With DFT (LDA), we obtain for Hf3S4Te2 (C2/m) ((100) biaxial strain, ε = +1%) a N(E) within ~0.2 eV of EF of 0.158 states/eV per atom.
Calculations on CaCd2Ag2 (I4/mmm) with DFT-PBEsol yield a N(E) within ~0.2 eV of EF of 0.457 states/eV per atom, an elastic modulus C11 of 45.93 GPa, an elastic modulus C12 of 60.89 GPa, an elastic modulus C13 of 58.32 GPa, an elastic modulus C33 of 94.84 GPa and an elastic modulus C44 of 17.55 GPa.
Calculations on Ti3HfCN3 (P4mm) with r²SCAN+SOC yield a N(E) within ~0.2 eV of EF of 0.342 states/eV per atom.
With hybrid DFT (HSE06), we obtain for CdSnZn2Te4 (C2/m) a N(E) within ~0.2 eV of EF of 0.117 states/eV per atom.
Calculations on Nd2Ni2GeSi (P-6m2) with hybrid DFT (HSE06) yield a N(E) within ~0.2 eV of EF of 0.579 states/eV per atom, a spin polarization P close to the Fermi level of -36.21 % and a largest single-site spin moment (m_max) of 3.041 μB.
With vdW-DF2, we obtain for Ba2ZnCd (P4/mmm) a N(E) within ~0.2 eV of EF of 0.711 states/eV per atom, a mean magnitude of the group velocity on the Fermi surface of 5.850 10⁵ m/s, a Drude plasma energy ħω_p averaged over directions of 4.543 eV, a bare in-plane plasma frequency ωp,ab of 4.513 eV, an intraband plasma frequency ωp (E ∥ c) of 4.603 eV and a resistivity–mean free path product in the basal plane of 16.79 10⁻¹⁶ Ω m².
With DFT (r2SCAN), we obtain for MAX-phase niobium germanium carbide a N(E) within ~0.2 eV of EF of 0.335 states/eV per atom.
With DFT-PBEsol, we obtain for La2PtCuGe2 (P-6m2) a N(E) within ~0.2 eV of EF of 0.667 states/eV per atom, a Voigt–Reuss–Hill shear modulus of 36.57 GPa, an E_VRH of 96.97 GPa, an elastic modulus C11 of 165.4 GPa, an elastic modulus C12 of 94.41 GPa and an elastic modulus C13 of 63.82 GPa.
Calculations on NbVN2 (Imm2) (+1.2% uniaxial strain parallel to [001]) with DFT-PBEsol yield a N(E) within ~0.2 eV of EF of 0.161 states/eV per atom, a mean magnitude of the group velocity on the Fermi surface of 2.641 10⁵ m/s, a (ρλ)_avg over directions of 48.48 10⁻¹⁶ Ω m², an E(ε) − E(0) of 2.196 meV/atom and a uniaxial stress (tension positive) of 6.070 GPa.
With OFR2, we obtain for LaPdSi (I4_1md) (+0.75% uniaxial strain parallel to [110]) a N(E) within ~0.2 eV of EF of 0.608 states/eV per atom, an E(ε) − E(0) of 0.277 meV/atom and a uniaxial stress (tension positive) of 0.633 GPa.
Calculations on AuPdSn (F-43m) (on the lattice of AuInSn) with DFT (r2SCAN) yield a N(E) within ~0.2 eV of EF of 0.538 states/eV per atom and a mean magnitude of the group velocity on the Fermi surface of 7.956 10⁵ m/s.
With WC, we obtain for YNi2GeAs (I4mm) a N(E) within ~0.2 eV of EF of 0.460 states/eV per atom.
With DFT (LDA), we obtain for YAg4Al (F-43m) (remark: doubtful: the average over energy may be far from the value at the Fermi level itself, and can even change the other way) a N(E) within ~0.2 eV of EF of 0.173 states/eV per atom.
Calculations on Ru2IrAg (Pmmm) with rSCAN yield a N(E) within ~0.2 eV of EF of 1.098 states/eV per atom and a mean magnitude of the group velocity on the Fermi surface of 3.563 10⁵ m/s.
Calculations on VIr3 (Pmmn) with DFT-PBEsol yield a N(E) within ~0.2 eV of EF of 0.579 states/eV per atom and an E − E(P63/mmc) of 51.49 meV/atom.
With r²SCAN+rVV10, we obtain for WRuCoNi (Pmmm) (+3% biaxial strain in (001), no Poisson relaxation) a N(E) within ~0.2 eV of EF of 0.680 states/eV per atom, a mean magnitude of the group velocity on the Fermi surface of 3.496 10⁵ m/s, a spin polarization P close to the Fermi level of 23.74 %, a largest single-site spin moment (m_max) of 1.451 μB, an E(ε) − E(0) of 41.27 meV/atom and a half-trace of the in-plane stress tensor (compression negative) of 16.22 GPa.